We ran GGA-PBEsol on trigonal Ge₃Si₂C (P3m1) (+1.5% uniaxial strain parallel to [0001]) and found that its average volume per atom is 18 A^3/atom.